LaAlGe (lanthanum aluminum germanide) [I41md] by r²SCAN (remark: doubtful) -> density of states within about 0.2 eV of the Fermi level 0.191 states/eV per atom
B1 yttrium monosulfide by PBE -> density of states within about 0.2 eV of the Fermi level 0.465 states/eV per atom, mean Fermi velocity 8.567 10⁵ m/s, Drude plasma energy (mean over directions) 6.753 eV, resistivity times mean free path, ρλ (mean over directions) 9.954 10⁻¹⁶ Ω m²